Simulation summary

| Crystal | Space group | Case | Theory | Remark | Result |
|---|---|---|---|---|---|
| orthorhombic Ti$_{5}$TaAl$_{6}$ | Cmmm, no. 65 | neutral titanium monovacancy (VTi) (next to 8 Al, 1 Ta and 3 Ti), 36-atom cell, from the pure elements | optB88-vdW | doubtful: it includes the strain energy of another functional's geometry | defect formation energy 1.9 eV |
| hexagonal Ru$_{7}$Rh$_{5}$ | P$\bar{6}$m2, no. 187 | - | DFT-LDA | - | density of electronic states g(E) within roughly 0.4 eV on either side of the Fermi level 1.029 states/eV per atom |
| orthorhombic Mg$_{2}$YAu | Cmcm, no. 63 | - | PET-OMAD-S (machine-learned potential) | - | ΔH$_{f}$ -0.5 eV per atom |
| triclinic InCrBF$_{6}$ | P1, no. 1 | oxygen-for-fluorine substitution (OF) (site 4 of 6), 16.7% O | GGA-PBEsol | - | net magnetic moment of the simulation cell (spin only) 3 μ_B; maximum local spin moment 2.550 μ_B |
| ZnNi2Se4 | I41/amd | neutral Zn-on-Ni antisite, 28-atom cell | r²SCAN | - | density of electronic states g(E) within roughly 0.4 eV on either side of the Fermi level 0.555 states/eV per atom |
| orthorhombic KNaTa$_{2}$O$_{6}$ | Amm2, no. 38 | - | r²SCAN | - | lattice parameter along the a axis 7.926 Å; unit-cell edge length b 5.614 Å; lattice constant c 5.619 Å |
| In2GaN3 | P-3m1 | (10-10) surface, 11.0 Å film | r²SCAN | - | work function φ 5.2 eV |
| BaGa$_{2}$Al$_{4}$ | - | (110) surface slab, about 9 Å thick (on the ordered crystal's own axes), with In for the outermost Ga | WC | - | work function φ 3.9 eV |